{"compound": "rhombohedral Al1 As1 In5 P7", "space_group": "R3m, rhombohedral", "system": "-1% biaxial strain in the (0001) plane", "method": "r2SCAN", "out-of-plane strain ε⊥ for the (0001) orientation [%]": 0.576}